Compound & Space group & System & Functional & D(E) averaged from about 0.4 eV below to about 0.4 eV above E$_F$ [states/eV per atom] \\
\hline
tetragonal Ta$_4$Ir$_5$ & I4/mmm & - & optPBE-vdW & 0.650 \\
orthorhombic Ti$_4$Nb$_3$Pd & Pmmm & - & PBEsol & 1.401 \\
orthorhombic Sr$_2$Rh$_4$InAs$_3$ & C222 & rhodium-site platinum (site 2 of 3), 1/12 substitution & r2SCAN & 0.589 \\
monoclinic Mg$_6$InGa$_5$ & C2/m & neutral gallium self-interstitial, 24 atoms/cell & HSE06 & 0.312 \\